Relaxed structures from a DFT study of a Si vacancy near the interface of SiO2 on relaxed Si0.25Ge0.75(001)

They can include metastable forms and reference structures, such as a clean host or a free molecule. Learned potentials proposed many of the starting structures, and made any amorphous part.

A periodic cell (Ge70H4O72Si65, charge -2), relaxed in HSE06:
211
Lattice="11.2212 0 0 0 11.2212 0 0.0683 0.5976 30.4881" pbc="T T T"
O 10.658 5.477 0.116
O 11.182 0.34 0.331
O 5.397 9.293 0.449
O 3.604 11.123 0.429
Ge 6.702 1.171 0.491
Ge 1.719 7.409 0.503
Si 4.831 4.813 0.728
Si 6.707 6.379 0.742
Si 1.001 1.505 0.837
Si 10.125 10.391 0.783
Si 9.666 4.47 0.918
Si 5.907 8.374 1.716
Si 2.798 0.381 1.812
Ge 5.71 2.934 1.935
Ge 2.948 5.808 1.891
Ge 0.132 8.659 1.941
Ge 8.382 0.185 2.013
Ge 11.072 3.026 2.154
Ge 8.352 5.764 2.327
Ge 4.203 1.61 3.328
Ge 1.487 4.412 3.349
Ge 4.336 7.274 3.29
Ge 7.08 9.825 3.314
Ge 1.613 10.039 3.307
Ge 9.899 7.293 3.42
Ge 9.727 1.581 3.539
Ge 7.053 4.199 3.591
Ge 5.625 0.099 4.687
Si 2.947 8.639 4.743
Ge 0.075 0.141 4.756
Si 2.863 3.015 4.761
Ge 0.065 5.807 4.783
Ge 5.612 5.76 4.793
Si 8.512 8.628 4.824
Si 8.468 2.949 4.999
Ge 1.471 1.611 6.143
Ge 1.507 7.246 6.131
Ge 7.021 1.507 6.2
Si 4.208 4.38 6.168
Si 9.894 4.397 6.204
Ge 7.102 7.186 6.151
Si 4.263 9.991 6.155
Si 9.887 9.993 6.175
Ge 5.667 8.615 7.543
Ge 2.886 0.178 7.556
Ge 0.066 3.009 7.576
Ge 5.618 2.99 7.56
Ge 2.859 5.791 7.562
Ge 8.499 5.783 7.588
Ge 0.06 8.619 7.569
Ge 8.499 11.367 7.582
Ge 4.241 1.609 9.023
Ge 9.869 1.606 8.997
Ge 1.48 4.386 9.014
Ge 7.074 4.37 8.997
Ge 4.255 7.217 8.979
Ge 9.873 7.216 9.018
Ge 1.486 9.998 9.011
Ge 7.086 9.98 9.004
Si 2.891 3.033 10.412
Si 8.496 3.004 10.383
Ge 0.047 5.774 10.42
Ge 5.64 5.795 10.4
Si 2.891 8.606 10.396
Si 8.464 8.609 10.393
Ge 0.063 11.418 10.419
Ge 5.675 11.405 10.415
Si 9.842 9.985 11.723
Ge 1.509 1.647 11.806
Ge 7.103 1.65 11.8
Si 4.248 4.408 11.797
Si 9.849 4.368 11.765
Ge 1.514 7.179 11.796
Ge 7.052 7.239 11.798
Si 4.268 9.981 11.754
Ge 8.434 5.741 13.13
Ge 11.219 8.584 13.087
Ge 2.971 11.427 13.149
Ge 0.092 3.092 13.198
Ge 5.688 3.1 13.197
Ge 5.588 8.616 13.24
Ge 8.516 11.391 13.151
Ge 2.905 5.772 13.277
Ge 1.451 9.987 14.417
Ge 9.929 1.609 14.542
Ge 9.833 7.144 14.525
Ge 4.304 1.695 14.617
Ge 7.1 10.012 14.595
Ge 6.986 4.574 14.715
Ge 1.548 4.338 14.777
Ge 4.27 7.175 14.784
Si 8.499 3.044 15.803
Si 8.514 8.592 15.91
Ge 0.162 11.413 15.92
Si 2.693 8.621 15.951
Ge 5.757 11.479 16.017
Ge 0.054 5.877 16.073
Si 3.054 3.028 16.184
Ge 5.491 5.767 16.417
Si 2.113 1.014 17.028
Si 10.289 9.629 17.021
Ge 3.768 10.455 17.017
Si 0.774 7.914 17.249
Si 7.212 1.777 17.256
Ge 9.93 4.197 17.318
Si 7.096 7.414 17.404
H 10.964 3.185 17.848
O 6.242 2.924 17.937
O 8.247 1.159 18.398
O 8.038 6.521 18.416
O 6.486 8.551 18.487
H 3.978 10.143 18.502
O 9.771 10.149 18.512
O 1.918 0.908 18.713
O 0.816 7.741 18.919
O 3.976 4.373 19.017
Si 5.185 3.243 19.113
Si 8.902 5.363 19.11
O 4.375 1.853 19.332
O 1.435 5.307 19.349
Si 8.903 11.226 19.324
Si 2.854 1.578 19.824
Si 2.636 4.427 19.934
O 10.151 6.058 19.906
Si 0.478 6.501 19.891
Si 6.636 9.209 19.944
O 7.633 10.476 20.003
O 2.099 2.949 20.223
O 7.97 4.616 20.238
O 9.912 0.655 20.455
O 5.175 9.682 20.526
Si 6.502 4.185 20.791
O 7.201 8.141 21.052
O 3.115 0.781 21.189
O 5.632 5.496 21.229
O 3.926 7.49 21.248
O 3.044 5.017 21.383
O 0.828 6.827 21.442
Si 4.378 8.961 21.739
Si 4.228 6.006 21.805
Si 10.496 11.435 21.9
O 6.699 3.275 22.136
O 9.985 9.919 22.085
O 0.871 11.372 22.221
O 3.066 9.72 22.293
Si 2.474 11.23 22.418
Si 6.942 8.097 22.643
O 5.482 8.759 22.938
O 9.855 1.188 23.016
Si 0.431 6.676 22.986
O 7.036 6.576 23.152
O 10.484 7.709 23.349
O 10.972 5.261 23.395
O 4.204 6.026 23.421
Si 9.653 9.061 23.393
O 8.059 8.895 23.481
Si 6.47 2.981 23.7
O 3 0.584 23.847
O 1.748 6.917 23.907
O 5.121 2.134 23.953
O 7.65 2.02 24.221
Si 9.238 1.847 24.341
O 6.436 4.389 24.522
O 9.891 3.28 24.582
Si 7.117 5.863 24.589
Si 3.102 6.332 24.558
Si 10.097 4.857 24.694
O 10.104 9.794 24.725
Si 4.047 1.324 24.839
O 8.691 5.636 24.887
O 2.802 4.963 25.348
O 9.534 0.94 25.646
O 3.77 7.397 25.576
O 3.233 2.41 25.71
O 6.397 6.874 25.655
O 4.759 11.538 25.912
O 10.962 5.165 26.018
Si 10.264 10.766 25.957
O 0.635 10.961 26.16
Si 3.263 3.853 26.409
Si 5.13 7.555 26.444
O 5.227 9.128 26.85
O 4.703 4.197 27.056
Si 4.523 10.56 27.198
O 9.636 10.085 27.285
O 2.917 10.428 27.372
Si 1.455 11.061 27.546
O 2.259 3.837 27.65
Si 10.761 5.084 27.606
O 5.022 6.706 27.818
O 1.429 1.384 27.965
O 9.264 5.577 27.983
O 11.002 3.56 28.147
Si 5.269 5.155 28.225
O 6.834 4.76 28.339
O 0.618 6.103 28.268
Si 1.239 2.899 28.448
O 0.66 10.186 28.649
O 5.063 11.145 28.631
Si 10.331 9.694 28.688
O 10.365 8.118 28.972
Si 8.097 5.428 29.086
Si 0.234 7.043 29.54
H 7.442 2.315 29.722
O 4.558 4.945 29.658
O 7.558 6.827 29.743
O 9.533 10.435 29.873
O 1.583 2.938 30.014
O 8.687 4.471 30.269
Si 5.124 11.331 30.273
H 2.781 9.013 30.411

A periodic cell (Ge70H4O72Si65, charge -2), relaxed in HSE06:
211
Lattice="11.2212 0 0 0 11.2212 0 0.0683 0.5976 30.4881" pbc="T T T"
O 10.65 5.496 0.125
O 11.19 0.326 0.343
O 5.405 9.282 0.445
O 3.609 11.109 0.437
Ge 6.703 1.154 0.487
Ge 1.72 7.404 0.512
Si 4.839 4.809 0.728
Si 1.01 1.496 0.831
Si 6.716 6.372 0.752
Si 10.131 10.379 0.794
Si 9.673 4.471 0.923
Si 5.913 8.369 1.718
Si 2.804 0.372 1.817
Ge 5.715 2.921 1.933
Ge 2.955 5.8 1.898
Ge 8.385 0.175 2.02
Ge 0.138 8.649 1.956
Ge 11.084 3.02 2.154
Ge 8.358 5.752 2.342
Ge 4.215 1.595 3.337
Ge 4.346 7.261 3.301
Ge 7.09 9.812 3.325
Ge 1.622 10.027 3.319
Ge 1.501 4.398 3.362
Ge 9.91 7.278 3.436
Ge 9.739 1.573 3.544
Ge 7.059 4.181 3.598
Ge 5.635 11.305 4.701
Ge 0.083 0.128 4.768
Si 2.879 2.998 4.777
Ge 5.623 5.742 4.806
Ge 0.078 5.79 4.8
Si 2.957 8.624 4.757
Si 8.522 8.612 4.839
Si 8.478 2.934 5.011
Ge 7.035 1.488 6.218
Ge 1.485 1.59 6.158
Si 4.229 4.357 6.191
Si 9.906 4.379 6.222
Ge 1.522 7.228 6.15
Ge 7.116 7.164 6.167
Si 4.276 9.972 6.172
Si 9.902 9.975 6.192
Ge 2.898 0.156 7.576
Ge 0.08 2.987 7.593
Ge 5.64 2.966 7.593
Ge 2.877 5.769 7.581
Ge 8.515 5.764 7.612
Ge 0.075 8.599 7.593
Ge 5.681 8.593 7.561
Ge 8.513 11.347 7.601
Ge 9.889 1.581 9.018
Ge 7.108 4.341 9.033
Ge 1.498 4.361 9.031
Ge 4.279 7.188 9.002
Ge 9.89 7.194 9.049
Ge 1.505 9.975 9.04
Ge 7.103 9.956 9.022
Ge 4.252 1.58 9.053
Si 2.894 3.004 10.443
Si 8.542 2.98 10.428
Ge 0.071 5.743 10.445
Ge 5.662 5.761 10.429
Si 2.914 8.574 10.42
Si 8.477 8.59 10.422
Ge 0.075 11.393 10.449
Ge 5.695 11.375 10.442
Ge 1.503 1.629 11.85
Ge 7.13 1.622 11.821
Si 9.912 4.337 11.829
Si 4.262 4.373 11.822
Ge 1.535 7.146 11.82
Ge 7.077 7.204 11.826
Si 4.297 9.936 11.784
Si 9.853 9.967 11.76
Ge 11.234 8.546 13.103
Ge 2.971 11.383 13.144
Ge 5.716 3.073 13.214
Ge 8.478 5.718 13.156
Ge 8.532 11.379 13.199
Ge 0.127 3.06 13.328
Ge 2.921 5.731 13.309
Ge 5.609 8.559 13.284
Ge 1.462 9.952 14.42
Ge 4.363 1.594 14.585
Ge 9.886 7.097 14.567
Ge 7.126 9.96 14.614
Ge 9.873 1.623 14.653
Ge 7.028 4.547 14.722
Ge 4.268 7.112 14.834
Ge 1.633 4.335 14.91
Si 8.547 8.552 15.92
Ge 0.165 11.383 15.907
Si 8.398 3.023 15.962
Si 2.687 8.585 15.962
Ge 5.776 11.411 16.031
Si 3.179 2.867 16.238
Ge 0.069 5.848 16.18
Ge 5.569 5.71 16.438
Ge 3.787 10.393 17.029
Si 2.099 0.907 17.091
Si 10.274 9.646 17.059
Si 0.788 7.933 17.304
Si 6.911 1.868 17.371
Ge 9.894 4.192 17.439
Si 7.103 7.401 17.409
H 10.915 3.156 17.944
Si 4.899 3.216 18.287
O 7.995 6.503 18.44
O 6.477 8.566 18.438
O 8.038 1.25 18.486
H 3.99 10.068 18.507
O 9.681 10.285 18.462
O 1.828 0.812 18.75
O 3.755 4.402 18.79
O 4.233 1.868 19.029
O 0.957 7.797 18.962
Si 8.937 5.465 19.217
Si 8.793 11.316 19.327
O 6.067 3.625 19.437
O 1.296 5.282 19.385
Si 2.835 1.579 19.756
Si 2.562 4.404 19.851
O 10.146 6.317 19.895
Si 0.508 6.58 19.925
Si 6.609 9.201 19.911
O 7.6 10.463 20.019
O 2.034 2.922 20.164
O 9.835 0.707 20.454
O 8.105 4.824 20.469
O 5.141 9.657 20.474
Si 6.584 4.335 20.754
O 7.166 8.108 20.994
O 3.227 0.838 21.133
O 5.601 5.568 21.135
O 3.844 7.498 21.224
O 3.041 4.985 21.287
O 0.872 6.863 21.477
Si 4.183 6.003 21.731
Si 4.344 8.958 21.698
Si 10.524 11.49 21.855
O 6.593 3.343 22.051
O 10.053 9.967 22.093
O 0.919 11.461 22.076
O 3.059 9.766 22.243
Si 2.513 11.296 22.336
Si 6.926 8.092 22.587
O 5.46 8.742 22.886
O 9.951 1.231 23.018
Si 0.432 6.703 23.006
O 7.037 6.583 23.127
O 10.473 7.732 23.339
O 10.975 5.282 23.398
O 4.161 5.997 23.354
O 8.049 8.925 23.379
Si 9.645 9.089 23.364
Si 6.46 3.016 23.616
O 3.005 0.626 23.792
O 5.141 2.145 23.935
O 1.736 6.937 23.943
O 7.678 2.065 24.069
Si 9.249 1.876 24.305
O 6.448 4.4 24.483
Si 3.108 6.327 24.529
O 9.899 3.297 24.621
Si 7.126 5.873 24.563
Si 10.103 4.877 24.698
O 10.024 9.78 24.743
Si 4.054 1.337 24.803
O 8.697 5.655 24.878
O 2.819 4.967 25.341
O 3.8 7.39 25.532
O 9.467 0.947 25.614
O 6.416 6.884 25.638
O 3.246 2.414 25.694
Si 10.209 10.782 25.947
O 4.751 11.536 25.88
O 10.967 5.199 26.021
O 0.585 10.979 26.135
Si 3.276 3.853 26.398
Si 5.142 7.556 26.419
O 5.218 9.131 26.832
O 4.714 4.193 27.055
Si 4.504 10.56 27.166
O 9.604 10.117 27.297
O 2.894 10.432 27.319
Si 1.433 11.067 27.505
O 2.271 3.835 27.641
Si 10.769 5.094 27.606
O 5.033 6.708 27.797
O 1.423 1.387 27.934
O 9.273 5.582 27.991
O 11.01 3.567 28.138
Si 5.278 5.16 28.217
O 6.841 4.762 28.345
O 0.627 6.103 28.284
Si 1.245 2.898 28.431
O 0.653 10.196 28.623
O 5.03 11.132 28.617
Si 10.325 9.704 28.68
O 10.372 8.125 28.959
Si 8.105 5.427 29.091
Si 0.233 7.051 29.542
H 7.455 2.305 29.727
O 4.567 4.961 29.654
O 7.567 6.824 29.756
O 9.539 10.425 29.886
O 1.586 2.918 30.001
O 8.696 4.469 30.275
Si 5.119 11.315 30.259
H 2.784 9.012 30.429

A periodic cell (Ge70H4O72Si65, charge -3, net moment 1 μB), relaxed in HSE06:
211
Lattice="11.2212 0 0 0 11.2212 0 0.0683 0.5976 30.4881" pbc="T T T"
O 10.564 5.572 0.073
O 11.173 0.302 0.343
O 5.406 9.286 0.416
O 3.604 11.11 0.423
Ge 6.704 1.161 0.481
Ge 1.695 7.413 0.497
Si 4.829 4.827 0.714
Si 6.707 6.385 0.743
Si 1.004 1.475 0.789
Si 10.121 10.366 0.839
Si 9.647 4.495 0.882
Si 5.907 8.377 1.702
Si 2.795 0.366 1.809
Ge 5.7 2.926 1.913
Ge 2.942 5.807 1.879
Ge 8.373 0.182 2.029
Ge 0.133 8.638 1.977
Ge 11.086 3.035 2.082
Ge 8.341 5.744 2.332
Ge 4.209 1.588 3.322
Ge 1.492 4.391 3.333
Ge 4.342 7.263 3.279
Ge 7.08 9.807 3.317
Ge 1.629 10.019 3.32
Ge 9.902 7.257 3.436
Ge 9.753 1.59 3.511
Ge 7.046 4.169 3.587
Ge 0.08 0.125 4.748
Ge 5.627 11.292 4.692
Si 2.867 2.99 4.754
Ge 5.609 5.731 4.789
Ge 0.076 5.769 4.79
Si 2.962 8.609 4.753
Si 8.511 8.597 4.827
Si 8.479 2.923 4.992
Ge 1.487 1.575 6.141
Ge 1.527 7.203 6.14
Ge 7.041 1.466 6.201
Si 4.216 4.344 6.172
Si 9.904 4.36 6.211
Ge 7.108 7.145 6.152
Si 4.281 9.951 6.166
Si 9.901 9.958 6.171
Ge 5.628 2.938 7.563
Ge 0.08 2.964 7.579
Ge 2.875 5.745 7.585
Ge 8.513 5.746 7.594
Ge 0.073 8.575 7.573
Ge 5.682 8.565 7.558
Ge 8.511 11.314 7.592
Ge 2.899 11.357 7.559
Ge 4.262 1.542 9.041
Ge 9.896 1.546 9.001
Ge 1.498 4.319 9.03
Ge 7.088 4.319 8.992
Ge 4.277 7.168 9.008
Ge 9.896 7.166 9.036
Ge 1.513 9.944 9.018
Ge 7.119 9.908 9.024
Si 8.513 2.943 10.371
Si 2.916 2.969 10.436
Ge 0.081 5.72 10.434
Ge 5.665 5.726 10.418
Si 8.492 8.539 10.437
Si 2.906 8.556 10.425
Ge 0.084 11.348 10.432
Ge 5.684 11.306 10.43
Ge 1.533 1.56 11.832
Ge 7.132 1.563 11.771
Si 9.866 4.302 11.759
Si 4.225 4.38 11.818
Ge 1.591 7.066 11.827
Ge 7.059 7.178 11.836
Si 4.349 9.842 11.818
Si 9.887 9.922 11.769
Ge 5.744 3.064 13.123
Ge 8.43 5.637 13.147
Ge 0.058 8.476 13.1
Ge 0.076 3.005 13.202
Ge 3 11.3 13.166
Ge 8.534 11.341 13.175
Ge 3.184 5.93 13.416
Ge 5.466 8.295 13.394
Ge 4.39 1.625 14.536
Ge 9.84 7.063 14.531
Ge 1.598 9.76 14.481
Ge 7.075 9.881 14.482
Ge 9.914 1.564 14.604
Ge 1.532 4.42 14.6
Ge 6.877 4.562 14.739
Si 2.877 2.909 15.937
Si 8.421 3.028 15.859
Ge 4.843 6.754 15.869
Si 8.505 8.539 15.882
Ge 0.186 11.265 15.872
Ge 5.794 11.366 15.955
Ge 0.071 5.825 16.094
Si 2.877 8.431 16.158
Si 2.075 0.92 17.049
Si 10.321 9.511 17.07
Ge 3.798 10.436 17.065
Ge 4.212 4.58 17.184
Si 7.197 1.624 17.271
Si 6.859 7.547 17.316
Si 0.863 7.842 17.288
Ge 9.824 4.269 17.386
H 10.771 3.266 18.069
O 7.499 6.34 18.242
O 8.324 1.008 18.351
Si 5.507 2.862 18.38
O 6.544 8.743 18.445
O 3.043 5.072 18.565
O 9.862 10.049 18.581
H 4.039 10.272 18.57
O 1.823 0.964 18.711
O 4.25 1.911 18.869
Si 8.708 5.616 19.043
O 0.962 7.666 18.951
Si 8.998 11.166 19.349
O 9.784 6.712 19.629
Si 2.874 1.718 19.674
O 6.182 3.262 19.812
Si 2.202 4.652 19.837
O 0.676 5.197 19.819
Si 6.688 9.26 19.947
Si 0.146 6.717 19.958
O 2.139 3.074 20.109
O 7.769 10.439 20.132
O 8.048 4.969 20.405
O 9.988 0.663 20.456
O 5.253 9.785 20.53
Si 6.646 4.339 20.883
O 5.476 5.444 21.032
O 7.126 8.047 20.961
O 3.248 0.967 21.061
O 2.833 5.25 21.215
O 3.954 7.587 21.224
O 0.428 7.231 21.478
Si 4.133 6.044 21.664
Si 4.437 9.043 21.712
Si 10.6 11.523 21.906
O 0.99 11.521 22.117
O 3.153 9.873 22.213
O 10.114 10.016 22.206
O 6.84 3.547 22.283
Si 2.596 11.398 22.286
Si 6.931 8.016 22.558
O 5.533 8.783 22.912
O 9.987 1.295 23.029
Si 0.414 6.95 23.05
O 6.93 6.5 23.108
O 4.191 5.936 23.29
O 8.138 8.725 23.317
O 10.948 5.529 23.387
Si 9.646 9.196 23.493
O 3.102 0.728 23.735
Si 6.577 3.085 23.791
O 1.862 7.02 23.758
O 10.709 8.041 23.789
O 5.219 2.243 23.977
O 7.734 2.049 24.235
Si 9.339 1.989 24.323
O 9.86 3.488 24.413
Si 3.153 6.358 24.448
Si 7.14 5.941 24.608
O 6.547 4.433 24.711
Si 10.103 5.038 24.663
Si 4.099 1.426 24.796
O 9.573 10.105 24.795
O 8.727 5.854 24.878
O 2.778 5.05 25.312
O 3.846 7.431 25.441
O 3.239 2.496 25.638
O 6.449 7 25.636
O 9.75 1.245 25.708
O 4.758 11.622 25.89
O 10.968 5.214 26.008
Si 10.174 10.937 25.993
O 0.57 10.804 26.068
Si 3.232 3.925 26.363
Si 5.141 7.625 26.389
O 5.202 9.196 26.799
O 4.659 4.264 27.035
Si 4.501 10.623 27.157
O 2.891 10.478 27.285
O 9.572 10.326 27.365
Si 1.408 11.058 27.435
O 2.207 3.856 27.585
Si 10.746 5.117 27.593
O 1.315 1.411 27.728
O 5.004 6.767 27.756
O 9.245 5.613 27.951
O 10.964 3.589 28.127
Si 5.248 5.221 28.192
O 6.812 4.817 28.298
O 0.608 6.114 28.272
Si 1.193 2.884 28.353
O 0.653 10.262 28.622
O 5.024 11.171 28.608
Si 10.322 9.771 28.687
O 10.384 8.175 28.839
Si 8.081 5.46 29.06
Si 0.202 7.097 29.504
O 4.546 5.014 29.626
H 7.453 2.298 29.711
O 7.55 6.851 29.734
O 1.586 2.81 29.905
O 9.531 10.387 29.939
O 8.672 4.487 30.229
Si 5.12 11.33 30.258
H 2.753 9.023 30.405

A periodic cell (Ge70H4O72Si65, charge +1, net moment 1 μB), relaxed in HSE06:
211
Lattice="11.2212 0 0 0 11.2212 0 0.0683 0.5976 30.4881" pbc="T T T"
O 10.584 5.558 0.157
O 11.141 0.312 0.361
Ge 6.681 1.178 0.498
Ge 1.682 7.416 0.496
O 5.382 9.3 0.451
O 3.59 11.117 0.451
Si 4.798 4.823 0.724
Si 6.683 6.376 0.737
Si 0.971 1.48 0.815
Si 10.084 10.365 0.797
Si 9.632 4.487 0.917
Si 5.882 8.371 1.706
Si 2.765 0.372 1.813
Ge 5.672 2.933 1.925
Ge 2.909 5.809 1.88
Ge 0.098 8.641 1.948
Ge 8.346 0.179 2.013
Ge 11.052 3.025 2.121
Ge 8.305 5.75 2.341
Ge 4.17 1.605 3.322
Ge 1.457 4.401 3.331
Ge 4.297 7.264 3.282
Ge 7.048 9.818 3.31
Ge 1.577 10.024 3.305
Ge 9.861 7.277 3.415
Ge 9.702 1.582 3.514
Ge 7.004 4.183 3.59
Ge 0.033 0.128 4.736
Si 2.824 3.001 4.75
Si 2.91 8.622 4.734
Ge 5.581 11.301 4.669
Ge 5.564 5.742 4.784
Ge 0.024 5.782 4.764
Si 8.473 8.612 4.814
Si 8.432 2.931 4.983
Ge 1.429 1.592 6.121
Ge 1.463 7.222 6.108
Ge 7.058 7.167 6.128
Si 4.223 9.973 6.141
Ge 6.983 1.48 6.174
Si 4.167 4.356 6.163
Si 9.853 4.378 6.186
Si 9.848 9.978 6.158
Ge 2.837 0.153 7.528
Ge 5.578 2.95 7.538
Ge 2.808 5.768 7.54
Ge 0.017 8.593 7.543
Ge 5.625 8.592 7.518
Ge 0.019 2.981 7.55
Ge 8.453 5.762 7.558
Ge 8.453 11.342 7.56
Ge 4.207 7.193 8.942
Ge 4.188 1.571 9.001
Ge 9.825 1.576 8.967
Ge 7.038 4.333 8.956
Ge 1.428 4.357 8.984
Ge 9.821 7.194 8.987
Ge 1.44 9.973 8.98
Ge 7.042 9.95 8.978
Si 8.454 2.971 10.349
Ge 5.588 5.75 10.34
Si 2.825 2.992 10.384
Ge 11.21 5.743 10.379
Si 2.84 8.572 10.357
Si 8.424 8.589 10.371
Ge 5.627 11.363 10.389
Ge 11.228 11.378 10.388
Si 9.81 4.325 11.734
Si 4.197 4.372 11.737
Ge 1.443 7.158 11.742
Ge 6.997 7.182 11.733
Si 4.204 9.941 11.724
Si 9.795 9.959 11.714
Ge 1.438 1.61 11.78
Ge 7.067 1.606 11.754
Ge 5.619 3.046 13.12
Ge 8.429 5.754 13.075
Ge 11.177 8.554 13.067
Ge 2.886 11.371 13.107
Ge 8.466 11.369 13.134
Ge 11.221 3.023 13.191
Ge 2.815 5.707 13.188
Ge 5.579 8.574 13.175
Ge 1.39 9.956 14.411
Ge 4.307 1.588 14.532
Ge 9.818 7.1 14.519
Ge 7.046 9.962 14.546
Ge 9.814 1.598 14.582
Ge 7.015 4.438 14.612
Ge 1.419 4.374 14.723
Ge 4.064 7.198 14.679
Si 8.499 8.586 15.841
Si 2.789 2.78 15.934
Si 8.406 2.998 15.94
Ge 0.078 11.379 15.891
Ge 5.831 6.148 15.957
Si 2.592 8.612 15.995
Ge 5.707 11.377 15.98
Ge 11.195 5.846 16.126
Ge 3.744 10.394 17.044
Si 2.021 0.875 17.088
Si 10.223 9.633 17.063
Si 7.027 1.685 17.304
Si 0.683 7.895 17.286
Ge 9.894 4.159 17.399
Si 7.208 7.49 17.495
O 5.777 2.629 17.831
H 10.935 3.126 17.862
O 8.034 6.474 18.422
O 8.066 1.143 18.463
O 6.524 8.589 18.489
H 3.975 10.119 18.53
O 9.667 10.197 18.499
O 1.86 0.899 18.735
O 3.844 4.286 18.882
O 0.727 7.776 18.935
Si 4.733 2.886 19.052
Si 8.898 5.338 19.194
O 1.372 5.361 19.333
Si 8.835 11.258 19.393
Si 2.852 1.671 19.764
Si 2.556 4.443 19.902
Si 0.443 6.545 19.949
O 10.112 6.084 19.968
Si 6.625 9.189 20.004
O 7.63 10.442 20.098
O 1.971 2.974 20.198
O 7.924 4.57 20.23
O 5.726 3.03 20.32
O 9.881 0.715 20.449
O 5.147 9.657 20.496
O 7.142 8.044 21.031
O 3.251 0.85 21.082
Si 6.585 4.178 21.057
O 5.622 5.47 21.18
O 3.048 5.031 21.307
O 3.927 7.487 21.294
O 0.839 6.919 21.455
Si 4.233 5.986 21.808
Si 4.369 8.973 21.757
Si 10.544 11.534 21.899
O 10.075 10.005 22.087
O 0.946 11.535 22.104
O 3.074 9.801 22.236
Si 2.549 11.342 22.341
O 6.993 3.538 22.464
Si 6.932 8.052 22.647
O 5.5 8.789 22.926
O 9.894 1.263 23.023
Si 0.523 6.809 23.035
O 6.966 6.55 23.211
O 11.066 5.401 23.425
O 4.225 5.921 23.414
O 10.643 7.889 23.445
O 8.113 8.849 23.357
Si 9.683 9.153 23.39
O 3.106 0.702 23.746
O 1.883 7.031 23.874
O 5.224 2.248 24.049
Si 6.609 3.067 23.961
Si 9.342 1.931 24.387
O 7.734 2.011 24.423
O 9.891 3.419 24.464
Si 3.177 6.365 24.569
Si 10.162 4.968 24.693
Si 7.2 5.945 24.698
O 9.894 9.973 24.723
Si 4.086 1.409 24.838
O 6.572 4.449 24.824
O 8.798 5.819 24.868
O 2.777 5.056 25.401
O 3.907 7.44 25.52
O 9.816 1.123 25.7
O 3.207 2.48 25.655
O 6.528 7.006 25.733
O 4.725 11.591 25.924
O 10.998 5.169 26.049
Si 10.304 10.836 25.976
O 0.692 10.784 26.136
Si 3.225 3.893 26.416
Si 5.204 7.622 26.475
O 5.267 9.191 26.883
O 4.66 4.217 27.077
Si 4.534 10.607 27.216
O 9.633 10.198 27.304
O 2.941 10.42 27.429
Si 1.462 11.015 27.54
O 2.207 3.823 27.639
Si 10.747 5.065 27.629
O 5.033 6.735 27.818
O 1.364 1.361 27.863
O 9.244 5.57 27.979
O 10.957 3.536 28.159
Si 5.247 5.179 28.226
O 0.597 6.064 28.329
Si 1.195 2.857 28.409
O 6.805 4.762 28.354
O 5.073 11.206 28.645
Si 10.319 9.719 28.683
O 0.654 10.2 28.682
O 10.353 8.13 28.908
Si 8.077 5.428 29.081
Si 0.187 7.06 29.538
H 7.435 2.331 29.743
O 4.523 4.979 29.659
O 7.542 6.826 29.754
O 9.504 10.398 29.897
O 1.565 2.855 29.974
O 8.669 4.475 30.271
Si 5.111 11.345 30.282
H 2.757 9.03 30.451
